Calculated properties

Task: estimate the r2SCAN+rVV10 result for rhombohedral Tl2CaSnCl6 in R3, rhombohedral.
Answer: conduction-band effective mass parallel to the ab plane 2.1 m_0 and c-axis electron effective mass 0.61 m_0